DFT results

Compound; Space group; Method; Result
BaGa2O3S; Imm2; r2SCAN + spin-orbit coupling; bandgap (r2SCAN, SOC included) 3.59 eV
FrAg2F7; No. 15; DFT-r2SCAN; "distance to the convex hull 0.0 meV per atom; density ρ 5.19 g cm⁻³; formation energy E_f calculated with spin–orbit coupling (SOC) -1.618 eV/atom"
NiTi2(PO4)3; No. 167; r2SCAN+U; "pressure coefficient of the band gap dE_g/dP 0.6 meV/GPa; calculated V(dE_g/dV) -0.09 eV; calculated aV (lowest direct gap) -0.11 eV; d ln μ/d ln V of the magnetic moment μ 0.14; B 145 GPa"
ZrCuGa; No. 44; DFT-r2SCAN; "per-atom electron population of the occupied Ga(4p) states 2.6; occupied Ga 4p band center relative to the Fermi level -2.59 eV"
CuAu2InO6; No. 15; r2SCAN+rVV10 shifted to the HSE06 gap; "RI (long-wavelength limit) 2.61; electronic part of the relative permittivity (εel) 6.81; refractive index at a wavelength of 589 nm 3.24; double refraction at long wavelengths 0.617; Δn(589 nm) 0.954; threshold energy for direct absorption of 1 per micrometer 2.10 eV"
MgRh2Ga3; No. 65; DFT-r2SCAN; "4d-projected local density of states at the Fermi level per eV per rhodium atom 0.33; 4s-projected local density of states at the Fermi level per eV per gallium atom 0.023; 4p-projected local density of states at the Fermi level per eV per gallium atom 0.28"
Sr2MgPt3Sn4; No. 115; DFT-r2SCAN; "per-atom electron population of the occupied Pt(5d) states 9.2; occupied Pt 5d band center relative to the Fermi level -3.34 eV; per-atom electron population of the occupied Sn(5s) states 1.5; occupied Sn 5s band center relative to the Fermi level -7.63 eV; per-atom electron population of the occupied Sn(5p) states 3.2; occupied Sn 5p band center relative to the Fermi level -2.87 eV"
ScMgRh2; No. 123; DFT-r2SCAN; "zz component of the Sc electric-field-gradient tensor in its principal axis system -0.13 ×10²¹ V/m²; η of the EFG at Sc 0.00; absolute value of eQV_zz/h at the scandium nucleus 0.698 MHz; highest NQR transition frequency for Sc 0.150 MHz; zz component of the Mg electric-field-gradient tensor in its principal axis system -0.01 ×10²¹ V/m²; zz component of the Rh electric-field-gradient tensor in its principal axis system 0.31 ×10²¹ V/m²"
CuAg4S2; No. 166; DFT-r2SCAN; resistivity–mean free path product along the worst axis 23.5 ×10⁻¹⁶ Ω m²
Cu4Au3; Immm; DFT-r2SCAN; "reflectance at a wavelength of 450 nm 54 %; reflectance at a wavelength of 550 nm 64 %; reflectance at a wavelength of 633 nm 69 %; reflectance at a wavelength of 650 nm 71 %"
Y6SnBi2Te3; No. 12; r2SCAN+rVV10; "occupied Bi 6s band center relative to the Fermi level -11.47 eV; per-atom electron population of the occupied Bi(6p) states 3.9; occupied Bi 6p band center relative to the Fermi level -2.88 eV; per-atom electron population of the occupied Te(5s) states 1.6; occupied Te 5s band center relative to the Fermi level -12.67 eV; per-atom electron population of the occupied Te(5p) states 4.6"
BaPd4O8; No. 166; r2SCAN shifted to the HSE06 gap; "ordinary-ray index of refraction at a wavelength of 589 nm 3.02; refractive index along the c axis at 589 nm 2.36"